Computed values

| Compound | Space group | System | Functional | Remark | Result |
|---|---|---|---|---|---|
| Zr<sub>4</sub>V<sub>8</sub>W<sub>4</sub>C<sub>7</sub>N | Fmm2, No. 42 | - | MACE-MPA-0 (machine-learned potential) | - | v<sub>t</sub> (polycrystal) 3.614 km s⁻¹; Debye temperature from elastic constants 517.9 K |
| W2MoAl | P42/mmc | In substituting for Al, 1 in 8 | r²SCAN+SOC | - | density of states N(E) averaged over approximately E<sub>F</sub> ± 0.4 eV 0.400 states/eV per atom |
| V<sub>6</sub>RhSi | Pm-3, No. 200 | Si-site Sn, 1 in every 4 substituted | r²SCAN+SOC | - | substitution energy 1.72 eV |
| Hf3Cr2N5 | I4/mmm | (001) surface, 10.9 Å film | DFT-HSE06 | - | largest single-site spin moment (m<sub>max</sub>) 3.121 Bohr magnetons |
| Al5P4Sb | I-4 | (100) surface, 4.4 Å film | DFT-PBEsol | - | ionization potential 5.08 eV |
| Pb<sub>4</sub>S<sub>3</sub>Se | R-3m, No. 166 | neutral Se-on-S antisite defect (site 2 of 2), pure-element reservoirs, 32-atom supercell | rVV10 | doubtful: it includes the strain energy of another functional's geometry | E<sub>form</sub> 0.34 eV |
| LaHfGe<sub>3</sub> | P6<sub>3</sub>/mmc, No. 194 | - | DFT-PBEsol | - | mean atomic volume 21.3 Å³ per atom |
| MgSc<sub>3</sub>Au<sub>2</sub> | P4/mmm, No. 123 | (101) slab, d<sub>slab</sub> = 13.0 Å | DFT-PBEsol | - | surface formation energy 1.42 J/m2 |